DFT (PBEsol) predicts that cinnabar cadmium telluride (ε_biax = +2.4% in the (10-10) plane) has a lowest ω_opt(Γ) (< 0 if imaginary) of 14.40 cm-1.
PET-OMat-S (machine-learned potential) gives trigonal Fe2SrSb2 (No. 164) a lowest ω_opt(Γ) (< 0 if imaginary) of 53.12 cm-1.
PET-OMat-S (machine-learned potential) predicts that tetragonal Ti3Ge (No. 139) has a lowest ω_opt(Γ) (< 0 if imaginary) of 152.9 cm-1.
DFT (PBEsol) gives monoclinic OsRb2O2F4 (No. 12) (shear strain of +2.25% between the [010] and [100] directions) a lowest ω_opt(Γ) (< 0 if imaginary) of 62.55 cm-1.